formula; symmetry; system; method; remark; result
baddeleyite-type hafnium(IV) oxide; -; S–F complex (S_{O}–F_{i}), charge 0, spin 1/2, on the O site with 3 Hf at a mean 2.08 Å, about C1 symmetry, nucleus: Hf with 7 O at 2.04 to 2.24 Å, 4.08 Å from the atom with the most spin; DD-PBE0 on HSE06 geometries; this charge is never the stable one; Voronoi spin population of the atom 0.007 electrons
4H-SiC; P63mc; P on C's site next to P on Si's site, 4H polytype, charge +1, spin 1/2, on the hexagonal site of C and the quasi-cubic site of Si, about Cs symmetry, nucleus: P with 3 Si at 2.15 to 2.17 Å and 1 P at 2.20 Å, part of the defect, 2.2 Å from the atom with the most spin; HSE06; this charge is never the stable one; "Voronoi spin population of the atom 0.085 electrons; spin-up minus spin-down s occupation in the atom's PAW sphere 0.017 electrons; p-projected spin magnetization within the atom's PAW sphere 0.035 electrons; Nd↑ − Nd↓ in the atom's PAW sphere 0.004 electrons"
ordered Hf0.5Zr0.5O2; Pc; Ga–Ti complex (Ga_{Hf}–Ti_{Hf}), polar orthorhombic phase, Hf and Zr in alternate (001) planes, charge 0, spin 1/2, about C1 symmetry, nucleus: Zr with 7 O at 2.03 to 2.29 Å, 3.53 Å from the atom with the most spin; HSE06; a lower, rearranged state exists; "Voronoi spin population of the atom -0.003 electrons; spin-up minus spin-down s occupation in the atom's PAW sphere -0.001 electrons; Nd↑ − Nd↓ in the atom's PAW sphere -0.003 electrons"